Task: estimate the r2SCAN+U result for TiNbO4 in Cmmm.
Answer: states at the Fermi level per eV per atom of its element (Ti 3d) 0.53, states at the Fermi level per eV per atom of its element (Nb 4d) 0.72 and states at the Fermi level per eV per atom of its element (O 2p) 0.056

Q: What does r2SCAN+rVV10 give for PtBa3As4 in Immm?
A: The states at the Fermi level per eV per atom of its element (Ba 5d) is 0.16, the states at the Fermi level per eV per atom of its element (Pt 5d) is 0.22, the states at the Fermi level per eV per atom of its element (As 4s) is 0.023 and the states at the Fermi level per eV per atom of its element (As 4p) is 0.23.

Task: estimate the DFT (r2SCAN) result for La2Ni4SbP3 in P-4m2.
Answer: states at the Fermi level per eV per atom of its element (La 5d) 0.33, states at the Fermi level per eV per atom of its element (La 4f) 0.066, states at the Fermi level per eV per atom of its element (Ni 3d) 0.54, states at the Fermi level per eV per atom of its element (Sb 5s) 0.026, states at the Fermi level per eV per atom of its element (Sb 5p) 0.19 and states at the Fermi level per eV per atom of its element (P 3p) 0.28

Q: What does DFT (r2SCAN) give for GaRhMg in P-62m?
A: The states at the Fermi level per eV per atom of its element (Rh 4d) is 0.41, the states at the Fermi level per eV per atom of its element (Ga 4s) is 0.072 and the states at the Fermi level per eV per atom of its element (Ga 4p) is 0.38.

Task: estimate the r2SCAN+rVV10 result for La4AlTe3 in P2/c.
Answer: states at the Fermi level per eV per atom of its element (La 5d) 0.52, states at the Fermi level per eV per atom of its element (La 4f) 0.085, states at the Fermi level per eV per atom of its element (Al 3p) 0.39, states at the Fermi level per eV per atom of its element (Te 5s) 0.003 and states at the Fermi level per eV per atom of its element (Te 5p) 0.060

Q: What does DFT (r2SCAN) give for La3MnGa3 in C2/m?
A: The states at the Fermi level per eV per atom of its element (La 5d) is 0.81, the states at the Fermi level per eV per atom of its element (La 4f) is 0.075, the states at the Fermi level per eV per atom of its element (Mn 3d) is 0.33, the states at the Fermi level per eV per atom of its element (Ga 4s) is 0.018 and the states at the Fermi level per eV per atom of its element (Ga 4p) is 0.42.

Task: estimate the DFT (r2SCAN) result for gamma-CuTi-type AgZr.
Answer: states at the Fermi level per eV per atom of its element (Zr 4d) 0.35 and states at the Fermi level per eV per atom of its element (Ag 4d) 0.020

Q: What does DFT (r2SCAN) give for AlCo2Y2 in Cmmm?
A: The states at the Fermi level per eV per atom of its element (Y 4d) is 0.40, the states at the Fermi level per eV per atom of its element (Co 3d) is 0.33 and the states at the Fermi level per eV per atom of its element (Al 3p) is 0.49.